DFT results

rock-salt InAs (space group Fm-3m), interstitial H by DFT (r2SCAN) -> binding energy of one added H atom -0.55 eV, volume that one added H atom takes up 9.9 Å³, change of the cell's net moment with one H atom added 0.00 μB
Sr3PdSb2 (space group Pnma) by r2SCANh -> theoretical band gap 0.8 eV
Sc2TiN3 (space group C2/m), element: Ti by r2SCAN, harmonic -> lowest optical phonon at Γ (negative if imaginary) by r2SCAN 209 cm⁻¹, highest phonon at Γ without the LO shift by r2SCAN 650 cm⁻¹, lowest phonon among the waves that double the cell (negative if imaginary) by r2SCAN 149 cm⁻¹, most imaginary phonon (negative, or 0 if there is none) by r2SCAN 0 cm⁻¹, top of the phonon spectrum by r2SCAN 651 cm⁻¹, mean phonon frequency by r2SCAN 393 cm⁻¹
Ca4Ga3Ge (space group Pmm2) by DFT (r2SCAN) -> net moment 0.0 μB per atom
K6OTe2 (space group Fm-3m) by r2SCAN+rVV10 -> bulk modulus 15 GPa
Ba3Nb4O12 (space group Im-3m) by hybrid DFT (HSE06) -> largest atomic moment 0.08 μB, magnetisation 0.03 T
Ca4RhSn (space group C2/c) by r2SCAN+rVV10 -> elongation of the equilibrium shape 1.08, flatness of the equilibrium shape 1.15, share of the equilibrium shape on its main form of face 29 %, mean surface energy of the equilibrium shape 0.70 J/m², formation energy of a 5 nm particle -0.343 eV per atom, sphericity of the equilibrium shape 0.93
LiCuIn2S4 (space group I-4) by DFT (r2SCAN) -> net moment 0.0 μB per atom
SrPd5(0001) surface (space group P6/mmm) by DFT-LDA -> surface energy 1.8 J/m²
Sr2La2O5 (space group Cmcm) by hybrid DFT (HSE06) -> theoretical least direct gap 4.58 eV, theoretical band gap with spin-orbit coupling 4.48 eV
Ti2Zn3Al3 (space group Pmmm) by r2SCAN+rVV10 -> shear modulus 88 GPa, Young's modulus 212 GPa
Mg2Nb5O9 (space group P4/mmm), (201) surface by DFT (r2SCAN) (remark: perhaps lowered by a distortion) -> surface energy 0.5 J/m²